Simulation summary

Formula & Case & Functional & Remark & Result \\
\hline
the reaction Hf(cyclo[CCHCHCHCH])Cp(NH)Cl* → Hf(cyclo[CCHCHCHCH])CpCl* + NH* on Hf/N-terminated HfN(100) & - & optB88-vdW//rev-vdW-DF2 & this method puts whole depositions too far uphill & reaction energy relative to isolated adsorbed species, without coadsorbate interactions 1.07 eV \\
surface reaction AlCl* + H* = Al* + HCl* on the Al/Ru-terminated (110) facet of RuAl & - & rev-vdW-DF2 & this method puts whole depositions too far uphill & reaction energy relative to isolated adsorbed species, without coadsorbate interactions 1.98 eV \\
the reaction MoH2Cp2* + H* → MoH2(Cp)* + CpH* on Mo(111) & - & optB88-vdW//rev-vdW-DF2 & this method puts whole depositions too far uphill; an adsorbate's ring lies on the surface, and has nearly left its metal & reaction energy relative to isolated adsorbed species, without coadsorbate interactions 0.07 eV \\
reaction AlH(dmap)* → AlH* + dmap* on Al/Cu-terminated η2-CuAl(001) (axes b < c < a) & dmap: 1-dimethylamino-2-propoxide & r2SCAN+rVV10//rev-vdW-DF2 & this method puts whole depositions too far uphill & reaction energy relative to isolated adsorbed species, without coadsorbate interactions 0.62 eV \\
pristine anatase TiO2(001) & etch step *TiBr3 + HBr(g) → *TiBr3-Br + H (on 1 O), where Br is shared with Ti (HBr splitting its H-Br bond; once the site has reacted with 3 HBr), surface unit cell of 1.28 nm² & rev-vdW-DF2//r2SCAN+rVV10 & not checked against measurements; other bonds change too; the product isn't quite the equation's; the surface is metastable, as it has a lower form & reaction energy ΔEr from the isolated reactants to the product -0.75 eV \\
surface reaction of acac ligands with adsorbed HCOOH to adsorbed Hacac and HCOO on Ir(100) & Hacac: acetylacetone (enol), acac: acetylacetonate & RPBE//rev-vdW-DF2 & not checked against measurements & reaction energy relative to isolated adsorbed species, without coadsorbate interactions -0.46 eV \\
AlN (10-10) surface, no adsorbates & etch step *AlCl2 + Cl2(g) → *AlCl2-Cl + Cl (on 1 Al and 1 N), where Cl is shared with Al (Cl2 splitting its Cl-Cl bond; once the site has reacted with 2 Cl2), surface unit cell of 0.93 nm² & r2SCAN+rVV10 & not checked against measurements; other bonds change too; the product is barely a minimum; the product isn't quite the equation's & reaction energy ΔEr from the isolated reactants to the product -3.19 eV \\
amorphous SrTiO3 & reaction Ti-O + H2 → Ti-H + H-O of one molecule with one Ti-O bond, lowest found in a search over such bonds & r2SCAN+rVV10 & this method missed its lab check on reaction energies; a learned potential made the glass; the search is unsure in glasses with a metal; reducing the cations instead may be far more favourable; the attacked bond doesn't fully break & reaction energy relative to the gas-phase molecule and the pristine glass (negative = exothermic) 0.09 eV \\
Ti(0001) with a terrace F coverage of 7.6 nm⁻² & etch step *TiF3 + *F → TiF4(g) (the Ti is an adatom, and takes F from the terrace), surface unit cell of 1.19 nm² & r2SCAN+rVV10 & not checked against measurements; r2SCAN+rVV10's magnetism here may be an artefact & E_rxn to the isolated products 4.45 eV; reaction energy to the adsorbed products, before desorption 0.47 eV; energy of the desorbed gaseous product relative to its adsorbed state 3.98 eV \\
the reaction Ru(cymene)(chd)* + O* → Ru(cyclo[C(C(CH3)2)CHCHC(CH3)CHCH])(chd)* + OH* on Ru(10-11) & chd: 1,3-cyclohexadiene, cymene: p-cymene & RPBE//rev-vdW-DF2 & this method puts whole depositions too far uphill; an adsorbate's ring lies on the surface, and has nearly left its metal & reaction energy relative to isolated adsorbed species, without coadsorbate interactions -1.71 eV \\
H-terminated Si(100)-(2×1) (one H per dimer atom) & etch step (*Si)2(*SiH)CH + H(g) → (*Si)(*SiH)CH2 + *Si• (H• breaking the C-Si back bond, from the C side; C in place of the reacting Si atom), 1.18 nm² supercell & RPBE//r2SCAN+rVV10 & not checked against measurements & energy of the product state with respect to the non-interacting reactants -1.40 eV \\
the reaction AlFI2* → AlI2* + F* on Al-terminated Ni2Al3(10-11) & - & RPBE//rev-vdW-DF2 & this method puts whole depositions too far uphill & reaction energy relative to isolated adsorbed species, without coadsorbate interactions 0.07 eV \\
cyclo[CCH2CH2CHCHCH2CH2CH](ads) + O(ads) → cyclo[CCH2CH2CHCHCH2CHCH](ads) + OH(ads) on Rh(100) & - & r2SCAN+rVV10//rev-vdW-DF2 & not checked against measurements & reaction energy relative to isolated adsorbed species, without coadsorbate interactions -0.65 eV \\
otherwise bare GaSb(110) & reaction CH3* + H* → CH4(g) (recombinative desorption) at two bonded surface atoms (Ga-CH3 and Sb-H), surface cell area 1.58 nm² & rev-vdW-DF2//r2SCAN+rVV10 & not checked against measurements & reaction energy ΔEr to the isolated products -0.48 eV; reaction energy to the adsorbed products, before desorption -0.62 eV; energy needed to release the adsorbed product into the gas phase 0.14 eV \\
the reaction NH2* + O* → NH* + OH* on Si/Ti-terminated C54-TiSi2(131) (axes a < b < c) & - & RPBE//rev-vdW-DF2 & not checked against measurements & reaction energy relative to isolated adsorbed species, without coadsorbate interactions 0.15 eV \\
I loss from SiF2I2* to give SiF2I* and I* on the Si-terminated (10-11) facet of hexagonal-phase MoSi2 & - & RPBE//rev-vdW-DF2 & not checked against measurements; the surface itself rearranges & reaction energy relative to isolated adsorbed species, without coadsorbate interactions -0.87 eV \\
breakdown of CCHCHC(O)CCHCHC already adsorbed on platinum (111) into CCHCHCCO* and CHCHC* & - & rev-vdW-DF2 & not checked against measurements & reaction energy relative to isolated adsorbed species, without coadsorbate interactions -0.23 eV \\
the reaction SiCH3* → CH3* + Si* on Si-terminated TaSi2(10-12) precovered with 11.8 Si per nm² & 1.53 nm² cell & optB88-vdW//rev-vdW-DF2 & not checked against measurements; the surface itself rearranges & reaction energy relative to isolated adsorbed species, without coadsorbate interactions -0.52 eV \\
H transfer to the surface (Si3H8* → SiH3SiHSiH3* + H*) on the Si-terminated Mo3Si(110) slab with a preadsorbed I layer of 5.9 atoms nm⁻² & 1.35 nm² surface supercell & optB88-vdW//rev-vdW-DF2 & not checked against measurements; it may split as it lands; an adsorbate has partly split & reaction energy relative to isolated adsorbed species, without coadsorbate interactions 1.02 eV \\
β-Si3N4(0001) with 6.0 NH2 and 6.0 NH per nm² & reaction Ta-N-H* + TiCl4 → Ta-N-TiCl3* + HCl (next cycle's ligand exchange; following N-H* + TaCl5 → N-TaCl4* + HCl and then N-TaCl4* + NH3 → N-TaCl3(NH2)* + HCl and then N-TaCl3(NH2)* + NH3 → N-TaCl2(NH2)2* + HCl and then N-TaCl2(NH2)2* + NH3 → N-TaCl(NH2)3* + HCl and then N-TaCl(NH2)3* + NH3 → N-Ta(NH2)4* + HCl; the grafted Ta is bonded to one NH of the surface), 1.50 nm² cell & HSE06-D3(BJ)//r2SCAN+rVV10 & not checked against measurements & energy of reaction ΔEr (reactants and products both separated) -0.70 eV; reaction energy ΔE from non-interacting reactants to adsorbed products, desorption not included -1.07 eV; energy change on desorption of the product molecule (adsorbed → gas) 0.38 eV \\
reaction AlCpCl* → AlCl* + (Cp)* on Al/Cu-terminated θ-CuAl2(101) & - & rev-vdW-DF2 & this method puts whole depositions too far uphill & reaction energy relative to isolated adsorbed species, without coadsorbate interactions 0.10 eV \\
loss of one H atom from adsorbed CH3C(CH3)NCCHN to the Co/Si-terminated CoSi2(110) surface, leaving CH3C(CH2)NCCHN* and H* & - & rev-vdW-DF2 & not checked against measurements & reaction energy relative to isolated adsorbed species, without coadsorbate interactions 0.33 eV \\
reaction NiCpN* → Ni(Cp)* + N* on Al-terminated NiAl(100) & - & optB88-vdW//rev-vdW-DF2 & this method puts whole depositions too far uphill & reaction energy relative to isolated adsorbed species, without coadsorbate interactions -1.13 eV \\
CH3CCH(a) → CH3CC(a) + H(a) on the W(110) facet & - & r2SCAN+rVV10//rev-vdW-DF2 & not checked against measurements & reaction energy relative to isolated adsorbed species, without coadsorbate interactions -0.12 eV \\